formula & space group & system & theory & result \\
\hline
CuIn7Se10 & P1 & - & HSE06 & theoretical lowest direct bandgap 1.53 eV; theoretical band-gap energy (incl. SOC) 1.38 eV \\
Mo$_{5}$Si$_{2}$As & Fmmm, no. 69 & spin-orbit: if heavy & r2SCAN with the coupling to phonons & linear specific heat coefficient γ$_{el}$ (r2SCAN, incl. any SOC correction) 32.42 mJ/(mol K²) \\
V$_{2}$TaO$_{6}$ & P4$_{2}$/mnm, no. 136 & - & r2SCAN+U & ρ 6.58 g/cm³; E$_{hull}$ (compound itself excluded from the hull) 8 meV/atom \\
TiP$_{2}$O$_{7}$ & Pc, no. 7 & - & at 0 K, r2SCAN+rVV10 & largest linear electro-optic coefficient at constant strain 21.33 pm/V; largest n³r at constant strain 113.3 pm/V; constant-strain n³r normalised by the permittivity along the field for the most favourable direction 17.41 pm/V \\